N₃W₂ in P6₃/mmc, hexagonal, F replacing N (FN) (6-fold site), F doping level: 4.17% by r2SCAN+D3(BJ) => density of electronic states g(E) within roughly 0.4 eV on either side of the Fermi level 0.332 states/eV per atom
Hf₄N₂Si in Cmcm, orthorhombic, neutral Hf self-interstitial (Hfᵢ), supercell size: 42 atoms, reference: pure elements by r²SCAN => formation energy E_f 7.80 eV
GeSc₅Se₅ (100) in C2/m, monoclinic, 11.4 Å thick by HSE06 (remark: doubtful: it includes the strain energy of another functional's geometry) => surface energy γ 1.29 J m-2
MoTa (100) in P4/nmm, tetragonal, 8.0 Å thick by r2SCAN+SOC => density of electronic states g(E) within roughly 0.2 eV on either side of the Fermi level 0.895 states/eV per atom
KOsF6 in R-3, neutral F vacancy, 24-atom cell, from the pure elements by LDA (remark: doubtful: it includes the strain energy of another functional's geometry) => formation energy E_f 4.78 eV
Ag₂Cu₃ (101̄1) in R3̄m, rhombohedral, 9.4 Å thick by GGA-PBEsol => density of electronic states g(E) within roughly 0.2 eV on either side of the Fermi level 0.281 states/eV per atom
CrHf₂Si₂ (100) in P4/mbm, tetragonal, 6.4 Å thick by PBEsol+DMFT => long-time d-shell moment in the paramagnet (maximum over sites) 2.689 μB, instantaneous d-shell moment (maximum over sites) 3.188 μB
O₅TiV₂ (001) in Cmcm, orthorhombic, 9.7 Å thick by HSE06 (remark: doubtful: the result may have an error that comes from the set-up or the analysis) => maximum spin magnetic moment on a single atom 1.629 μB